Calculated properties

compound  symmetry  case  method  E_f [eV/atom]
Cu24SbP7Se16S16  Cm  -  r²SCANh  -0.31
Ge5Te6  C2/m  -  DFT-r2SCAN  0.01
Al32N  P-43m  NSP calculation  DFT-r2SCAN  -0.03
Sc6AsS5  C2/m  -  DFT-r2SCAN  -2.03
La2MgSi2  P4/mbm  -  DFT-r2SCAN  -0.72
Al7V24SbO72  P-1  -  DFT-r2SCAN  -2.60
MnSnI4  C2/m  -  r²SCAN+U+rVV10  -0.67
Mn2AlCr3S8  R-3m  -  DFT-r2SCAN  -1.14
YCu6O8  Fm-3m  -  DFT-r2SCAN  -1.25
Mg15PdSi8O32  R-3m  -  r²SCAN0  -2.98
RbEuAsSe3  P2_1/c  -  r²SCAN+rVV10  -1.26
Li4YAs2  R-3m  -  DFT-r2SCAN  -0.96
Fe5Ir  Cmmm  -  DFT-r2SCAN  -0.12
Pr2GaSe  Cmcm  -  DFT-r2SCAN  -1.43
Ag2MgGeTe4  I-4  -  DFT-r2SCAN  -0.33
Cs2HgPtBr6  I4/mmm  -  r²SCAN+rVV10  -1.12